MACE-MPA-0 (machine-learned potential) predicts that C2 Mo3 N2 Ti1 in #164 has a volume of 10.2 Å³/atom.